{"formula": "interstitial H in a non-crystalline In-Sn-Zn mixed oxide (In:Sn:Zn = 1:1:1 by moles of metal)", "xc": "HSE", "remark": "a learned potential made the glass; not checked against measurements; the RPA puts such levels lower in energy", "standard deviation over samples of the transition level (+1/-1, between each charge's most stable site, counting only the hydride at -1) [eV]": 0.14}
{"formula": "interstitial H in amorphous Ga-Zn oxide (Ga:Zn = 1:5)", "xc": "HISS", "remark": "a learned potential made the glass; not checked against measurements", "standard deviation over samples of the transition level (+1/-1, between each charge's most stable site, counting only the hydride at -1) [eV]": 0.17}
{"formula": "an O vacancy in amorphous In-Ga-Zn oxide (In:Ga:Zn = 2:1:2)", "xc": "HISS", "remark": "a learned potential made the glass; not checked against measurements", "standard deviation over samples of the transition level (+2/0, between each charge's most stable site) [eV]": 0.19}
{"formula": "interstitial H in a non-crystalline In-Ga-Sn mixed oxide (In:Ga:Sn = 4:1:1 by moles of metal)", "xc": "r²SCAN", "remark": "a learned potential made the glass; not checked against measurements; the RPA puts such levels lower in energy", "standard deviation over samples of the transition level (+1/-1, between each charge's most stable site, counting only the hydride at -1) [eV]": 0.11}